DFT results

When CaTaIr2Al (I-4m2) is calculated with r2SCAN meta-GGA, the Fermi-level DOS projected onto Ca 3d orbitals (per eV per Ca atom) is 0.36, the Fermi-level DOS projected onto Ta 5d orbitals (per eV per Ta atom) is 0.92, the Fermi-level DOS projected onto Ir 5d orbitals (per eV per Ir atom) is 0.40 and the Fermi-level DOS projected onto Al 3p orbitals (per eV per Al atom) is 0.56.